Computed values

Formula & Case & Functional & Remark & Result \\
\hline
amorphous InGaZnO4 (cooled at 270 K/ps) & O atom (neighbours Zn at 1.96 Å (which has 4 O), Zn at 1.99 Å (5 O), In at 2.08 Å (4 O), Zn at 2.16 Å (4 O); 3.14 Å from the defect) at an O vacancy holding one H (charge +1; as H on metal; the missing O was bonded to 2 In and 1 Ga; nearest metals Ga at 1.5 Å, In at 2.2 Å, In at 2.7 Å, Ga at 3.5 Å and Ga at 3.6 Å) & LAK on r2SCAN geometries & such values missed their lab check; a learned potential made the glass & C_Q(¹⁷O) -2.97 MHz; quadrupolar asymmetry parameter η$_Q$ 0.57 \\
amorphous mixed oxide of indium, gallium and zinc in the atomic proportions 2:1:1 & O atom (bonded to 2 In and 1 Ga; to 3 In and 1 Ga without the defect; 3.90 Å from the defect) at interstitial H (charge -1; as H on metal; nearest metals In at 1.7 Å, Zn at 2.3 Å, Ga at 3.0 Å, In at 3.4 Å and In at 3.4 Å) & HSE06 on r2SCAN geometries & such values missed their lab check; a learned potential made the glass; usually not the lowest form at this charge & C_Q(¹⁷O) -2.70 MHz \\
amorphous mixed oxide of indium, gallium and zinc in the atomic proportions 1:1:2 & O atom (bonded to 1 Ga and 3 Zn at 1.83 to 2.00 Å), non-defective cell, melt-quench realization 3 & r²SCAN & such values missed their lab check; a learned potential made the glass & C_Q(¹⁷O) 3.28 MHz; quadrupolar asymmetry parameter η$_Q$ 0.54 \\
amorphous mixed oxide of indium, gallium and zinc in the atomic proportions 3:2:1 & O atom (bonded to 2 In and 1 Ga at 1.87 to 2.21 Å), non-defective cell, melt-quench realization 2 & r2SCAN with semicore states & such values missed their lab check; a learned potential made the glass & C_Q(¹⁷O) 3.86 MHz \\
amorphous-phase In$_2$O$_3$ & O atom (bonded to 4 In; to 3 In without the defect; 3.36 Å from the defect) at interstitial H (charge -1; as a hydroxyl; nearest metals In at 2.2 Å, In at 2.4 Å, In at 2.5 Å, In at 3.0 Å and In at 3.4 Å) & HSE06 on r2SCAN geometries & such values missed their lab check; a learned potential made the glass; it may ionize in a larger cell; metals trap two of the electrons, and in HSE06 such forms are almost never as stable as charge +1; the sign means little, as η is near 1 & C_Q(¹⁷O) -2.01 MHz \\
amorphous mixed oxide of indium, gallium and zinc in the atomic proportions 5:1:6 & O atom (bonded to 1 In and 3 Zn; 3.56 Å from the defect) at an O vacancy holding two H (charge 0; as two H on metals; the missing O was bonded to 2 In and 1 Ga; nearest metals Ga at 1.8 Å, In at 2.1 Å, Zn at 3.0 Å, In at 3.2 Å and Zn at 3.4 Å) & LAK on r2SCAN geometries & such values missed their lab check; a learned potential made the glass; includes a lasting rearrangement of the glass & C_Q(¹⁷O) 1.67 MHz \\